| Crystal | Symmetry | System | Functional | Remark | Result |
|---|---|---|---|---|---|
| scotlandite (PbSO3) | - | - | r2SCAN | - | shortest S–neighbor distance in the first coordination shell 1.530 Å; longest S bond length in the first coordination shell 1.538 Å |
| monoclinic PtVMoS6 | Cm, #8 | - | r2SCAN+rVV10 | - | shortest S–neighbor distance in the first coordination shell 2.315 Å; longest S bond length in the first coordination shell 2.516 Å |
| monoclinic RbCr5S8 | C2/m, #12 | - | r2SCAN | - | shortest S–neighbor distance in the first coordination shell 2.350 Å; longest S bond length in the first coordination shell 2.537 Å |
| monoclinic Ag5SbS4 | C2/m, #12 | - | r2SCAN | - | shortest S–neighbor distance in the first coordination shell 2.480 Å; longest S bond length in the first coordination shell 2.897 Å |
| monoclinic K4Ag3AuZr2S8 | C2, #5 | - | PBEsol | - | shortest S–neighbor distance in the first coordination shell 2.417 Å; longest S bond length in the first coordination shell 2.550 Å |
| monoclinic Ag2Ta2Se5S | Cm, #8 | - | r2SCAN | - | shortest S–neighbor distance in the first coordination shell 2.542 Å; longest S bond length in the first coordination shell 2.695 Å |
| monoclinic Sn4Zn2S3Se3 | C2/m, #12 | - | r2SCAN | - | shortest S–neighbor distance in the first coordination shell 2.476 Å; longest S bond length in the first coordination shell 3.010 Å |
| monoclinic C12H12S4 | P21/c, #14 | - | r2SCAN+D3(BJ) | - | shortest S–neighbor distance in the first coordination shell 1.737 Å; longest S bond length in the first coordination shell 1.766 Å |
| monoclinic C3H3BrN2S3 | P21/m, #11 | - | r2SCAN+D3(BJ) | - | shortest S–neighbor distance in the first coordination shell 1.635 Å; longest S bond length in the first coordination shell 1.801 Å |
| monoclinic Pb5SnS6 | P2/m, #10 | - | r2SCAN | - | shortest S–neighbor distance in the first coordination shell 2.934 Å; longest S bond length in the first coordination shell 3.006 Å |
| monoclinic In2Ga4TeS3Se2 | Cm, #8 | - | HSE06+D3 | - | shortest S–neighbor distance in the first coordination shell 2.343 Å; longest S bond length in the first coordination shell 2.544 Å |
| monoclinic TiPt3S3Te4Se | Cm, #8 | - | r2SCAN+D3(BJ) | - | shortest S–neighbor distance in the first coordination shell 2.357 Å; longest S bond length in the first coordination shell 2.450 Å |
| monoclinic HfZr3S3Se5 | Cm, #8 | - | HSE06+D3 | - | shortest S–neighbor distance in the first coordination shell 2.536 Å; longest S bond length in the first coordination shell 2.568 Å |
| monoclinic Zr2SnSSe5 | Cm, #8 | - | r2SCAN+D3(BJ) | - | shortest S–neighbor distance in the first coordination shell 2.536 Å; longest S bond length in the first coordination shell 2.663 Å |
| orthorhombic CdSnSSe | Pmm2, #25 | under 8 GPa pressure | r2SCAN+rVV10 | doubtful | shortest S–neighbor distance in the first coordination shell 2.571 Å |
| monoclinic Ge4SSe2Te | Pm, #6 | - | rev-vdW-DF2 | - | shortest S–neighbor distance in the first coordination shell 2.421 Å; longest S bond length in the first coordination shell 2.527 Å |